Relaxed structures from a DFT study of a neutral Te atom on Ge's site in clean Ge(001)-2×1

They can include metastable forms and reference structures, such as a clean host or a free molecule. Learned potentials proposed many of the starting structures, and made any amorphous part.

A slab (Ge111H16Te), relaxed in r2SCAN+rVV10 with the first 32 atoms held:
128
Lattice="11.3144 0 0 0 11.3144 0 0 0 32.5" pbc="T T F"
H 3.415 0.586 6
H 9.072 0.586 6
H 5.071 2.242 6
H 10.728 2.242 6
H 0.586 3.415 6
H 6.244 3.415 6
H 2.242 5.071 6
H 7.899 5.071 6
H 3.415 6.244 6
H 9.072 6.244 6
H 5.071 7.899 6
H 10.728 7.899 6
H 0.586 9.072 6
H 6.244 9.072 6
H 2.242 10.728 6
H 7.899 10.728 6
Ge 4.243 1.414 7
Ge 9.9 1.414 7
Ge 1.414 4.243 7
Ge 7.072 4.243 7
Ge 4.243 7.072 7
Ge 9.9 7.072 7
Ge 1.414 9.9 7
Ge 7.072 9.9 7
Ge 0 0 8.414
Ge 5.657 0 8.414
Ge 2.829 2.829 8.414
Ge 8.486 2.829 8.414
Ge 0 5.657 8.414
Ge 5.657 5.657 8.414
Ge 2.829 8.486 8.414
Ge 8.486 8.486 8.414
Ge 1.415 1.412 9.82
Ge 7.071 1.416 9.824
Ge 4.244 4.243 9.824
Ge 9.9 4.242 9.818
Ge 1.414 7.072 9.826
Ge 7.071 7.07 9.818
Ge 4.242 9.901 9.82
Ge 9.901 9.899 9.826
Ge 8.486 0.002 11.237
Ge -0.001 2.826 11.225
Ge 5.654 2.826 11.239
Ge 2.83 5.657 11.237
Ge 8.488 5.658 11.226
Ge 0.001 8.487 11.243
Ge 5.655 8.483 11.224
Ge 2.826 11.312 11.232
Ge 9.91 1.414 12.649
Ge 1.412 4.236 12.64
Ge 7.075 4.247 12.641
Ge 4.24 7.082 12.649
Ge 9.895 7.066 12.65
Ge 7.065 9.894 12.636
Ge 4.236 1.409 12.651
Ge 1.418 9.904 12.656
Ge 5.663 5.664 14.05
Ge 0.005 0.005 14.073
Ge 2.807 2.812 14.062
Ge 8.494 2.838 14.052
Ge 0.008 5.657 14.053
Ge 2.834 8.495 14.075
Ge 8.484 8.492 14.055
Ge 5.643 11.292 14.054
Ge 7.105 1.375 15.434
Ge 4.21 4.274 15.441
Ge 1.411 1.408 15.517
Ge 9.938 4.214 15.481
Ge 1.413 7.073 15.471
Ge 7.035 7.111 15.479
Ge 4.238 9.903 15.516
Ge 9.902 9.898 15.471
Ge 5.52 2.683 16.744
Ge 8.616 5.794 16.805
Ge 2.808 5.654 16.893
Ge 0.004 8.489 16.88
Ge 2.813 11.301 16.949
Ge 8.481 11.292 16.892
Ge 0.01 2.825 16.956
Ge 5.648 8.499 16.957
Ge 9.906 1.351 18.323
Ge 4.168 7.088 18.326
Ge 4.229 1.408 18.381
Te 7.042 4.213 18.354
Ge 1.433 4.261 18.35
Ge 9.947 7.129 18.384
Ge 1.385 9.869 18.351
Ge 7.089 9.918 18.352
Ge 5.672 0.002 19.773
Ge 2.856 2.879 19.784
Ge 0.027 5.672 19.769
Ge 2.757 8.445 19.79
Ge 8.523 8.549 19.788
Ge 11.302 11.279 19.778
Ge 8.588 2.613 19.937
Ge 5.478 5.807 19.933
Ge 1.418 1.421 21.104
Ge 9.911 4.259 21.143
Ge 4.215 9.886 21.106
Ge 7.1 7.128 21.162
Ge 1.384 7.05 21.308
Ge 9.916 9.918 21.309
Ge 7.014 1.342 21.356
Ge 4.21 4.239 21.351
Ge 0.004 2.817 22.507
Ge 8.463 5.645 22.52
Ge 5.625 8.508 22.529
Ge 2.815 11.31 22.488
Ge 5.647 2.827 22.79
Ge 2.794 5.661 22.793
Ge 11.302 8.478 22.767
Ge 8.485 11.285 22.793
Ge 4.078 1.407 24.085
Ge 9.876 1.559 24.093
Ge 1.416 4.085 24.115
Ge 7.206 4.22 24.113
Ge 9.741 7.078 24.096
Ge 4.21 7.217 24.106
Ge 7.083 9.74 24.134
Ge 1.56 9.872 24.083
Ge 0.694 0.688 24.858
Ge 10.603 4.951 24.889
Ge 6.334 6.347 24.893
Ge 4.959 10.612 24.909
Ge 2.377 2.362 25.689
Ge 8.923 3.263 25.695
Ge 8.034 8.014 25.703
Ge 3.255 8.929 25.699

A slab (Ge111H16Te), relaxed in r2SCAN+rVV10 with the first 32 atoms held:
128
Lattice="11.3144 0 0 0 11.3144 0 0 0 32.5" pbc="T T F"
H 3.415 0.586 6
H 9.072 0.586 6
H 5.071 2.242 6
H 10.728 2.242 6
H 0.586 3.415 6
H 6.244 3.415 6
H 2.242 5.071 6
H 7.899 5.071 6
H 3.415 6.244 6
H 9.072 6.244 6
H 5.071 7.899 6
H 10.728 7.899 6
H 0.586 9.072 6
H 6.244 9.072 6
H 2.242 10.728 6
H 7.899 10.728 6
Ge 4.243 1.414 7
Ge 9.9 1.414 7
Ge 1.414 4.243 7
Ge 7.072 4.243 7
Ge 4.243 7.072 7
Ge 9.9 7.072 7
Ge 1.414 9.9 7
Ge 7.072 9.9 7
Ge 0 0 8.414
Ge 5.657 0 8.414
Ge 2.829 2.829 8.414
Ge 8.486 2.829 8.414
Ge 0 5.657 8.414
Ge 5.657 5.657 8.414
Ge 2.829 8.486 8.414
Ge 8.486 8.486 8.414
Ge 1.415 1.415 9.827
Ge 7.081 1.399 9.821
Ge 4.245 4.244 9.823
Ge 9.912 4.235 9.816
Ge 1.4 7.081 9.821
Ge 7.07 7.07 9.818
Ge 4.235 9.912 9.816
Ge 9.9 9.9 9.834
Ge 2.825 -0.001 11.244
Ge -0.001 2.824 11.244
Ge 5.632 2.79 11.221
Ge 2.79 5.632 11.222
Ge 8.523 5.683 11.214
Ge 5.683 8.523 11.214
Ge 8.494 0.002 11.26
Ge 0.002 8.494 11.26
Ge 7.225 4.092 12.522
Ge 4.093 7.224 12.522
Ge 4.239 1.394 12.678
Ge 9.92 1.411 12.675
Ge 1.394 4.239 12.678
Ge 9.91 7.071 12.682
Ge 1.411 9.92 12.675
Ge 7.071 9.91 12.682
Ge 0.021 0.021 14.11
Ge 2.79 2.79 14.077
Ge 8.532 2.806 14.131
Te 5.681 5.681 14.099
Ge 11.309 5.653 14.105
Ge 2.807 8.532 14.132
Ge 8.529 8.529 14.09
Ge 5.653 11.309 14.105
Ge 7.075 1.404 15.507
Ge 1.404 7.074 15.507
Ge 9.926 9.926 15.514
Ge 1.415 1.415 15.563
Ge 4.097 4.097 15.643
Ge 9.917 4.253 15.56
Ge 4.253 9.917 15.56
Ge 7.255 7.255 15.723
Ge 8.5 0.01 16.925
Ge 0.01 8.5 16.925
Ge 2.84 0.014 16.995
Ge 0.014 2.84 16.995
Ge 5.69 2.804 16.956
Ge 2.804 5.69 16.956
Ge 8.544 5.655 17.041
Ge 5.655 8.544 17.041
Ge 4.277 1.435 18.402
Ge 9.888 1.403 18.377
Ge 7.056 4.236 18.393
Ge 1.436 4.276 18.402
Ge 4.236 7.055 18.393
Ge 9.964 7.117 18.409
Ge 1.403 9.888 18.377
Ge 7.117 9.964 18.409
Ge 5.725 0.073 19.835
Ge 8.483 2.821 19.8
Ge 2.864 2.863 19.803
Ge 5.62 5.619 19.815
Ge 0.073 5.725 19.835
Ge 2.821 8.483 19.8
Ge 8.522 8.522 19.805
Ge 11.278 11.278 19.797
Ge 1.41 1.41 21.113
Ge 9.926 4.273 21.124
Ge 7.071 7.071 21.119
Ge 4.273 9.926 21.124
Ge 7.111 1.462 21.336
Ge 4.235 4.235 21.329
Ge 1.462 7.111 21.336
Ge 9.898 9.898 21.322
Ge 2.841 0.015 22.5
Ge 0.015 2.841 22.5
Ge 8.496 5.673 22.507
Ge 5.673 8.497 22.507
Ge 8.506 0.019 22.779
Ge 5.675 2.852 22.789
Ge 2.852 5.675 22.789
Ge 0.019 8.506 22.779
Ge 4.276 1.277 24.093
Ge 10.074 1.41 24.101
Ge 1.277 4.276 24.093
Ge 7.065 4.42 24.111
Ge 9.936 6.937 24.093
Ge 4.42 7.065 24.111
Ge 6.938 9.936 24.093
Ge 1.41 10.073 24.101
Ge 9.205 3.549 24.847
Ge 3.549 9.205 24.847
Ge 2.142 2.141 24.852
Ge 7.805 7.805 24.857
Ge 0.47 0.469 25.707
Ge 10.88 5.223 25.692
Ge 6.134 6.134 25.718
Ge 5.223 10.88 25.692

A slab (Ge111H16Te, net moment 1 μB), relaxed in r2SCAN+rVV10 with the first 32 atoms held:
128
Lattice="11.3144 0 0 0 11.3144 0 0 0 32.5" pbc="T T F"
H 3.415 0.586 6
H 9.072 0.586 6
H 5.071 2.242 6
H 10.728 2.242 6
H 0.586 3.415 6
H 6.244 3.415 6
H 2.242 5.071 6
H 7.899 5.071 6
H 3.415 6.244 6
H 9.072 6.244 6
H 5.071 7.899 6
H 10.728 7.899 6
H 0.586 9.072 6
H 6.244 9.072 6
H 2.242 10.728 6
H 7.899 10.728 6
Ge 4.243 1.414 7
Ge 9.9 1.414 7
Ge 1.414 4.243 7
Ge 7.072 4.243 7
Ge 4.243 7.072 7
Ge 9.9 7.072 7
Ge 1.414 9.9 7
Ge 7.072 9.9 7
Ge 0 0 8.414
Ge 5.657 0 8.414
Ge 2.829 2.829 8.414
Ge 8.486 2.829 8.414
Ge 0 5.657 8.414
Ge 5.657 5.657 8.414
Ge 2.829 8.486 8.414
Ge 8.486 8.486 8.414
Ge 1.415 1.415 9.827
Ge 7.082 1.398 9.821
Ge 4.245 4.246 9.825
Ge 9.913 4.235 9.816
Ge 1.398 7.082 9.821
Ge 7.069 7.069 9.821
Ge 4.235 9.913 9.816
Ge 9.9 9.9 9.834
Ge 2.825 0.001 11.243
Ge 0 2.825 11.243
Ge 5.638 2.789 11.22
Ge 2.789 5.639 11.22
Ge 8.522 5.677 11.215
Ge 5.677 8.522 11.215
Ge 8.493 0.001 11.26
Ge 0.001 8.493 11.26
Ge 7.233 4.081 12.529
Ge 4.082 7.233 12.529
Ge 4.24 1.397 12.676
Ge 9.923 1.409 12.674
Ge 1.397 4.24 12.676
Ge 9.907 7.07 12.681
Ge 1.409 9.923 12.673
Ge 7.07 9.907 12.681
Ge 0.023 0.023 14.105
Ge 2.798 2.798 14.076
Ge 8.54 2.802 14.127
Te 5.689 5.689 14.094
Ge 11.311 5.655 14.102
Ge 2.801 8.539 14.128
Ge 8.526 8.527 14.092
Ge 5.655 11.312 14.102
Ge 7.08 1.405 15.504
Ge 1.405 7.079 15.505
Ge 9.928 9.928 15.514
Ge 1.418 1.419 15.56
Ge 4.111 4.111 15.644
Ge 9.919 4.253 15.554
Ge 4.251 9.92 15.554
Ge 7.252 7.253 15.734
Ge 8.503 0.012 16.924
Ge 0.012 8.502 16.924
Ge 2.841 0.017 16.991
Ge 0.016 2.842 16.99
Ge 5.699 2.808 16.952
Ge 2.808 5.699 16.953
Ge 8.547 5.651 17.04
Ge 5.65 8.548 17.039
Ge 4.279 1.439 18.395
Ge 9.891 1.406 18.375
Ge 7.06 4.236 18.395
Ge 1.439 4.28 18.394
Ge 4.236 7.061 18.395
Ge 9.966 7.117 18.406
Ge 1.405 9.891 18.375
Ge 7.117 9.967 18.405
Ge 5.725 0.075 19.83
Ge 8.487 2.822 19.801
Ge 2.865 2.866 19.796
Ge 5.623 5.624 19.812
Ge 0.075 5.725 19.83
Ge 2.822 8.488 19.8
Ge 8.523 8.523 19.8
Ge 11.281 11.282 19.795
Ge 1.414 1.414 21.11
Ge 9.93 4.276 21.125
Ge 7.074 7.075 21.118
Ge 4.275 9.93 21.124
Ge 7.111 1.462 21.332
Ge 4.237 4.238 21.322
Ge 1.462 7.112 21.332
Ge 9.899 9.9 21.316
Ge 2.843 0.019 22.497
Ge 0.019 2.843 22.499
Ge 8.499 5.676 22.505
Ge 5.675 8.5 22.505
Ge 8.507 0.02 22.775
Ge 5.676 2.854 22.782
Ge 2.853 5.676 22.782
Ge 0.02 8.509 22.774
Ge 4.279 1.281 24.089
Ge 10.074 1.411 24.096
Ge 1.281 4.279 24.09
Ge 7.067 4.419 24.103
Ge 9.94 6.94 24.091
Ge 4.419 7.067 24.104
Ge 6.939 9.938 24.09
Ge 1.413 10.075 24.093
Ge 2.144 2.144 24.842
Ge 9.207 3.55 24.837
Ge 7.806 7.805 24.844
Ge 3.552 9.208 24.836
Ge 0.473 0.471 25.699
Ge 10.88 5.223 25.687
Ge 6.135 6.134 25.707
Ge 5.223 10.882 25.688

A slab (Ge111H16Te), relaxed in r2SCAN+rVV10 with the first 32 atoms held:
128
Lattice="11.3144 0 0 0 11.3144 0 0 0 32.5" pbc="T T F"
H 3.415 0.586 6
H 9.072 0.586 6
H 5.071 2.242 6
H 10.728 2.242 6
H 0.586 3.415 6
H 6.244 3.415 6
H 2.242 5.071 6
H 7.899 5.071 6
H 3.415 6.244 6
H 9.072 6.244 6
H 5.071 7.899 6
H 10.728 7.899 6
H 0.586 9.072 6
H 6.244 9.072 6
H 2.242 10.728 6
H 7.899 10.728 6
Ge 4.243 1.414 7
Ge 9.9 1.414 7
Ge 1.414 4.243 7
Ge 7.072 4.243 7
Ge 4.243 7.072 7
Ge 9.9 7.072 7
Ge 1.414 9.9 7
Ge 7.072 9.9 7
Ge 0 0 8.414
Ge 5.657 0 8.414
Ge 2.829 2.829 8.414
Ge 8.486 2.829 8.414
Ge 0 5.657 8.414
Ge 5.657 5.657 8.414
Ge 2.829 8.486 8.414
Ge 8.486 8.486 8.414
Ge 1.415 1.415 9.827
Ge 7.08 1.401 9.823
Ge 4.244 4.244 9.823
Ge 9.913 4.234 9.815
Ge 1.401 7.08 9.823
Ge 7.07 7.07 9.817
Ge 4.234 9.913 9.815
Ge 9.9 9.9 9.834
Ge 5.632 2.791 11.225
Ge 11.313 2.823 11.244
Ge 2.791 5.632 11.225
Ge 8.522 5.682 11.213
Ge 5.682 8.522 11.213
Ge 2.823 11.313 11.244
Ge 8.492 0.001 11.259
Ge 0.001 8.492 11.259
Ge 7.225 4.096 12.527
Ge 4.096 7.225 12.527
Ge 4.236 1.393 12.679
Ge 9.918 1.409 12.674
Ge 1.393 4.236 12.679
Ge 9.909 7.068 12.68
Ge 1.409 9.918 12.674
Ge 7.068 9.909 12.68
Ge 0.007 0.007 14.108
Ge 2.777 2.777 14.079
Ge 8.533 2.806 14.131
Te 5.663 5.664 14.104
Ge 11.31 5.653 14.105
Ge 2.806 8.534 14.131
Ge 8.518 8.518 14.083
Ge 5.653 11.31 14.105
Ge 7.075 1.405 15.507
Ge 1.405 7.074 15.507
Ge 9.912 9.912 15.513
Ge 1.401 1.401 15.563
Ge 9.918 4.251 15.559
Ge 4.252 9.918 15.559
Ge 4.079 4.078 15.652
Ge 7.239 7.239 15.711
Ge 8.491 0.001 16.924
Ge 0.001 8.491 16.924
Ge 2.831 0.005 16.995
Ge 0.005 2.83 16.995
Ge 5.68 2.792 16.959
Ge 8.532 5.643 17.035
Ge 2.793 5.68 16.959
Ge 5.644 8.532 17.035
Ge 4.265 1.425 18.404
Ge 9.877 1.394 18.377
Ge 7.047 4.225 18.393
Ge 1.425 4.264 18.404
Ge 4.225 7.047 18.393
Ge 9.951 7.108 18.405
Ge 1.394 9.877 18.377
Ge 7.108 9.951 18.406
Ge 5.682 0.027 19.829
Ge 8.441 2.779 19.804
Ge 2.882 2.882 19.809
Ge 5.64 5.639 19.81
Ge 0.027 5.682 19.829
Ge 2.779 8.441 19.804
Ge 8.541 8.541 19.809
Ge 11.297 11.297 19.792
Ge 1.431 1.431 21.115
Ge 9.881 4.228 21.125
Ge 7.093 7.093 21.12
Ge 4.228 9.881 21.125
Ge 7.058 1.407 21.333
Ge 4.265 4.264 21.327
Ge 1.408 7.058 21.333
Ge 9.927 9.926 21.321
Ge 2.827 0.001 22.501
Ge 0.001 2.827 22.501
Ge 8.483 5.659 22.507
Ge 5.659 8.483 22.507
Ge 8.492 0.005 22.778
Ge 5.662 2.836 22.787
Ge 2.837 5.661 22.786
Ge 0.006 8.492 22.778
Ge 4.09 1.437 24.094
Ge 9.886 1.57 24.1
Ge 1.437 4.09 24.094
Ge 7.225 4.232 24.107
Ge 9.751 7.096 24.094
Ge 4.233 7.225 24.107
Ge 7.097 9.751 24.094
Ge 1.57 9.886 24.1
Ge 10.616 4.959 24.844
Ge 4.959 10.615 24.844
Ge 0.707 0.706 24.856
Ge 6.369 6.369 24.867
Ge 2.381 2.381 25.7
Ge 8.944 3.286 25.699
Ge 8.046 8.046 25.703
Ge 3.286 8.944 25.699

A slab (Ge111H16Te, net moment 1 μB), relaxed in r2SCAN+rVV10 with the first 32 atoms held:
128
Lattice="11.3144 0 0 0 11.3144 0 0 0 32.5" pbc="T T F"
H 3.415 0.586 6
H 9.072 0.586 6
H 5.071 2.242 6
H 10.728 2.242 6
H 0.586 3.415 6
H 6.244 3.415 6
H 2.242 5.071 6
H 7.899 5.071 6
H 3.415 6.244 6
H 9.072 6.244 6
H 5.071 7.899 6
H 10.728 7.899 6
H 0.586 9.072 6
H 6.244 9.072 6
H 2.242 10.728 6
H 7.899 10.728 6
Ge 4.243 1.414 7
Ge 9.9 1.414 7
Ge 1.414 4.243 7
Ge 7.072 4.243 7
Ge 4.243 7.072 7
Ge 9.9 7.072 7
Ge 1.414 9.9 7
Ge 7.072 9.9 7
Ge 0 0 8.414
Ge 5.657 0 8.414
Ge 2.829 2.829 8.414
Ge 8.486 2.829 8.414
Ge 0 5.657 8.414
Ge 5.657 5.657 8.414
Ge 2.829 8.486 8.414
Ge 8.486 8.486 8.414
Ge 1.415 1.415 9.826
Ge 7.081 1.399 9.822
Ge 4.245 4.245 9.826
Ge 9.914 4.235 9.815
Ge 1.399 7.081 9.822
Ge 7.069 7.069 9.82
Ge 4.235 9.913 9.815
Ge 9.9 9.899 9.834
Ge 2.824 -0.001 11.244
Ge 0 2.824 11.243
Ge 5.637 2.789 11.223
Ge 2.79 5.637 11.223
Ge 8.522 5.676 11.213
Ge 5.677 8.522 11.213
Ge 8.492 0 11.259
Ge 0 8.492 11.259
Ge 7.235 4.083 12.53
Ge 4.083 7.235 12.53
Ge 4.238 1.395 12.677
Ge 9.921 1.407 12.672
Ge 1.396 4.238 12.677
Ge 9.907 7.068 12.679
Ge 1.407 9.92 12.672
Ge 7.068 9.906 12.679
Ge 0.011 0.01 14.104
Ge 2.786 2.785 14.079
Ge 8.54 2.8 14.127
Te 5.671 5.671 14.098
Ge 11.311 5.655 14.102
Ge 2.801 8.54 14.128
Ge 8.516 8.516 14.087
Ge 5.655 11.311 14.101
Ge 7.078 1.405 15.504
Ge 1.405 7.079 15.504
Ge 9.916 9.915 15.513
Ge 1.406 1.405 15.56
Ge 9.92 4.25 15.554
Ge 4.251 9.92 15.554
Ge 4.093 4.093 15.655
Ge 7.238 7.237 15.723
Ge 8.494 0.004 16.923
Ge 0.004 8.495 16.924
Ge 2.834 0.007 16.991
Ge 0.008 2.832 16.991
Ge 5.689 2.796 16.956
Ge 8.536 5.639 17.035
Ge 2.797 5.689 16.956
Ge 5.64 8.536 17.035
Ge 4.269 1.429 18.398
Ge 9.88 1.397 18.375
Ge 7.053 4.225 18.395
Ge 1.429 4.268 18.398
Ge 4.226 7.053 18.395
Ge 9.954 7.109 18.402
Ge 1.398 9.88 18.376
Ge 7.109 9.953 18.402
Ge 5.685 0.031 19.825
Ge 8.448 2.782 19.806
Ge 2.884 2.884 19.803
Ge 5.643 5.643 19.808
Ge 0.031 5.684 19.825
Ge 2.783 8.447 19.806
Ge 8.542 8.542 19.805
Ge 11.3 11.3 19.79
Ge 1.433 1.434 21.112
Ge 9.887 4.233 21.126
Ge 7.095 7.096 21.12
Ge 4.232 9.888 21.127
Ge 7.061 1.409 21.331
Ge 4.267 4.267 21.322
Ge 1.41 7.061 21.331
Ge 9.928 9.928 21.316
Ge 2.831 0.008 22.499
Ge 0.007 2.831 22.499
Ge 8.488 5.664 22.505
Ge 5.662 8.489 22.506
Ge 8.496 0.007 22.775
Ge 5.664 2.84 22.781
Ge 2.84 5.664 22.782
Ge 0.008 8.496 22.775
Ge 4.095 1.44 24.091
Ge 9.891 1.572 24.095
Ge 1.442 4.094 24.092
Ge 7.228 4.235 24.102
Ge 9.756 7.1 24.092
Ge 4.235 7.228 24.103
Ge 7.102 9.755 24.094
Ge 1.573 9.89 24.095
Ge 0.711 0.711 24.847
Ge 10.619 4.961 24.835
Ge 4.963 10.618 24.836
Ge 6.372 6.371 24.855
Ge 2.385 2.384 25.696
Ge 8.948 3.289 25.692
Ge 8.048 8.046 25.698
Ge 3.29 8.948 25.693
